orthorhombic Rh₂Zn₅ (Pbam, #55) by DFT (r2SCAN) -> average Bader charge of Rh -0.71 e, average Bader charge of Zn 0.28 e
tetragonal LiZnInF₆ (P4₂nm, #102) by DFT (r2SCAN) -> average Bader charge of Li 0.93 e, average Bader charge of Zn 1.53 e, average Bader charge of In 2.20 e, average Bader charge of F -0.78 e
monoclinic Y₃Rh₄Ga₂ (C2/m, #12) by DFT (r2SCAN) -> average Bader charge of Y 1.68 e, average Bader charge of Rh -1.29 e, average Bader charge of Ga 0.06 e
hexagonal Y₃WAl₃Ge₂ (P-62m, #189) by DFT (r2SCAN) -> average Bader charge of Y 1.58 e, average Bader charge of W -3.18 e, average Bader charge of Al 0.95 e, average Bader charge of Ge -2.20 e
monoclinic KFeSeS (C2, #5) by r²SCAN+rVV10 -> average Bader charge of K 0.83 e, average Bader charge of Fe 1.01 e, average Bader charge of Se -0.88 e, average Bader charge of S -0.97 e
LiNbTe3O12 (P2) by DFT (r2SCAN) -> average Bader charge of Li 0.92 e, average Bader charge of Nb 2.90 e, average Bader charge of Te 3.44 e, average Bader charge of O -1.18 e
Ir3Zn2Si (Cmmm) by DFT (r2SCAN) -> average Bader charge of Ir -0.91 e, average Bader charge of Zn 0.64 e, average Bader charge of Si 1.43 e
EuSnBr4 (R-3m) by r²SCAN+rVV10 -> average Bader charge of Eu 1.53 e, average Bader charge of Sn 1.19 e, average Bader charge of Br -0.68 e
tetragonal Sc₅Zr₄ (I4/mmm, #139) by DFT (r2SCAN) -> average Bader charge of Sc 0.94 e, average Bader charge of Zr -1.18 e
monoclinic C₈H₁₂Ag₂FeN₄O₂S₂ (P2₁/c, #14) by r²SCAN+rVV10 -> average Bader charge of S 1.21 e
monoclinic Pb₃Zr₂TiO₉ (Cm, #8) by DFT (r2SCAN) -> average Bader charge of Pb 1.39 e, average Bader charge of Zr 2.66 e, average Bader charge of Ti 2.29 e, average Bader charge of O -1.31 e
tetragonal Ca₂Pd₃ZnAs₄ (P-4m2, #115) by DFT (r2SCAN) -> average Bader charge of Ca 1.46 e, average Bader charge of Pd -0.49 e, average Bader charge of Zn 0.47 e, average Bader charge of As -0.48 e
orthorhombic CsLiNp₂Te₄ (Cmcm, #63) by r²SCAN+rVV10 -> average Bader charge of Cs 0.76 e, average Bader charge of Li 0.87 e, average Bader charge of Np 1.68 e, average Bader charge of Te -1.25 e
rhombohedral silver bismuth sulphide (AgBiS₂) (R-3m, #166) by r²SCAN+rVV10 -> average Bader charge of Ag 0.37 e, average Bader charge of Bi 1.42 e, average Bader charge of S -0.89 e
Ca3Au2Zn4 (C2/m) by DFT (r2SCAN) -> average Bader charge of Ca 1.41 e, average Bader charge of Au -1.38 e, average Bader charge of Zn -0.37 e
tetragonal Ca₂PdZn₄Ge₃ (P-4m2, #115) by DFT (r2SCAN) -> average Bader charge of Ca 1.41 e, average Bader charge of Pd -0.72 e, average Bader charge of Zn 0.08 e, average Bader charge of Ge -0.81 e
trigonal Mg₃Cu₈Ag (P3m1, #156) by DFT (r2SCAN) -> average Bader charge of Mg 1.58 e, average Bader charge of Cu -0.55 e, average Bader charge of Ag -0.37 e
orthorhombic BaVN₂ (Cmce, #64) by DFT (r2SCAN) -> average Bader charge of Ba 1.42 e, average Bader charge of V 1.72 e, average Bader charge of N -1.57 e
orthorhombic ScFeZn (Imma, #74) by DFT (r2SCAN) -> average Bader charge of Sc 1.44 e, average Bader charge of Fe -0.69 e, average Bader charge of Zn -0.75 e
orthorhombic Ca₃GeTe₄ (Pmn2₁, #31) by r²SCAN+rVV10 -> average Bader charge of Ca 1.47 e, average Bader charge of Ge 0.49 e, average Bader charge of Te -1.22 e
monoclinic AuSbTe (P2₁/c, #14) by r²SCAN+rVV10 -> average Bader charge of Au -0.41 e, average Bader charge of Sb 0.52 e, average Bader charge of Te -0.11 e
tetragonal CaLa₂Pt₄Ge₃ (P-4m2, #115) by DFT (r2SCAN) -> average Bader charge of Ca 1.29 e, average Bader charge of La 1.64 e, average Bader charge of Pt -1.18 e, average Bader charge of Ge 0.05 e
TiPt9Ga2 (P4/mmm) by DFT (r2SCAN) -> average Bader charge of Ti 1.71 e, average Bader charge of Pt -0.41 e, average Bader charge of Ga 0.97 e
hexagonal Ni₅CuZn₃ (P-62m, #189) by DFT (r2SCAN) -> average Bader charge of Ni -0.14 e, average Bader charge of Cu -0.09 e, average Bader charge of Zn 0.27 e
monoclinic Li₃RaSb₂ (C2/m, #12) by r²SCAN+rVV10 -> average Bader charge of Li 0.86 e, average Bader charge of Ra 1.31 e, average Bader charge of Sb -1.95 e
cubic YHg (Pm-3m, #221) by DFT (r2SCAN) -> average Bader charge of Y 1.65 e, average Bader charge of Hg -1.65 e
L12 Mg₃In (Pm-3m, #221) by DFT (r2SCAN) -> average Bader charge of Mg 1.13 e, average Bader charge of In -3.38 e
orthorhombic Bi₃AuO₆ (Cmc2₁, #36) by DFT (r2SCAN) -> average Bader charge of Bi 1.93 e, average Bader charge of Au 1.04 e, average Bader charge of O -1.14 e
tetragonal ZrTa₂Al (P4mm, #99) by DFT (r2SCAN) -> average Bader charge of Zr 0.97 e, average Bader charge of Ta -0.29 e, average Bader charge of Al -0.39 e
hexagonal BaPd₆As₄ (P-6m2, #187) by DFT (r2SCAN) -> average Bader charge of Ba 1.24 e, average Bader charge of Pd -0.12 e, average Bader charge of As -0.13 e
tetragonal LiCu₂AsSe₄ (I-42m, #121) by DFT (r2SCAN) -> average Bader charge of Li 0.88 e, average Bader charge of Cu 0.44 e, average Bader charge of As 0.61 e, average Bader charge of Se -0.59 e
monoclinic Zr₂Ta (Cm, #8) by DFT (r2SCAN) -> average Bader charge of Zr 0.52 e, average Bader charge of Ta -1.03 e